| crystal | case | method | Bader charge of Ge (mean over 4 atoms 2.5 Å from the defect's centre) [e] | Bader charge of Ge (mean over 12 atoms 4.0 Å from the defect's centre) [e] |
|---|---|---|---|---|
| germanium (Ge) | Mg substitutional (Mg_Ge), expt. lattice, Q = -2 | r2SCAN meta-GGA | -0.40 | -0.01 |